Simulation summary

Calculations on monoclinic Ca2Ba3Si2N6 [C2/c] with HSE06 yield a calculated bandgap energy of 2.68 eV.